CoHf2 (I4/mcm) was studied in LDA (VWN), where its electronic DOS in a window of about ±0.2 eV centered on the Fermi energy equals 1.035 states/eV per atom. Within MACE-MPA-0 (machine-learned potential), RuCo2Ni2 (R-3m) (+1.6% biaxial strain in the (0001) plane, other dimensions held) is found to have an energy difference ΔE with respect to the unstrained lattice of 10.02 meV/atom and an avg. in-plane stress (+ = tension) of 8.099 GPa. Within GAM, Ca2P (I4_1/amd) is found to have an atomic volume of 33.7 A^3/atom. Zn7S3Te4 (Imm2) ([001]–[100] shear strain: +4.5%) was studied in r2SCAN meta-GGA, where its computed band gap E_g equals 1.11 eV.